Computed values

Ge4Se3S [P-1], Ga on Ge's site, site 2i at 0.24 0.87 0.38 by r2SCAN+rVV10 with HSE06 band edges → emission width at 300 K (electron capture at charge 0) 0.31 eV
NaBS2 [R-3c], interstitial H, in the growth that favours it most by r2SCAN with HSE06 band edges → formation energy with Fermi level at valence band top (charge +1) -0.01 eV, formation energy with Fermi level at valence band top (charge -1) 3.00 eV
Ni3Pt4Sn [I4/mmm, tetragonal], (114) slab, Ni3Pt4Sn-terminated, with Ni3Pt4Sn beneath by r2SCAN → tensile surface stress averaged over directions 3.0 N/m
monoclinic HfO2, H diffusing interstitially, singly positive by HSE06 (remark: this method missed its lab check) → migration barrier (within the (1 0 0) plane) 0.53 eV
FeSi4P4 [P1], Fe vacancy by r2SCAN with HSE06 band edges → zero phonon line (hole capture at charge -1) 1.45 eV, relaxation energy (hole capture at charge -1) 0.17 eV, mean phonon energy (hole capture at charge -1) 34 meV, lower bound on the Huang Rhys factor (hole capture at charge -1) 5.0, classical barrier to nonradiative capture (hole capture at charge -1) 2.44 eV, emission peak if radiative (hole capture at charge -1) 1.28 eV
rutile GeO2 [P42/mnm, tetragonal], H-H pair (H(i)–H(i)) by r2SCAN (remark: at or just beyond a band edge in HSE06) → transition level above valence band (+2/0) 3.03 eV
BaYCoMnO5 [Pm, monoclinic], (100) slab, CoMnO3-terminated, with BaYO2 beneath by r2SCAN → work function 4.86 eV
CuC2NH2Br [P-1, triclinic], (1-10) slab, H-terminated, with H beneath by r2SCAN+rVV10 → tensile surface stress averaged over directions -0.4 N/m
CdBe2Se3 [Fdd2], Fe on Cd's site, in the growth that favours it most by r2SCAN with HSE06 band edges → formation energy with Fermi level at valence band top (charge +1) -0.50 eV, formation energy with Fermi level at valence band top (charge 0) 0.21 eV, formation energy with Fermi level at valence band top (charge -1) 2.73 eV
YRu4B4 [I41/acd], (110) surface, ending in B over Ru by r2SCAN → work function 4.36 eV
Bi3InSn2Se8 [C2/m], (20-1) surface, ending in half a plane of Bi over Sn, from the bulk band edges by r2SCAN+rVV10 → ionization potential 4.67 eV
RhSbS [P213], (110) surface, ending in S over Rh, from the bulk band edges by r2SCAN → ionization potential 5.21 eV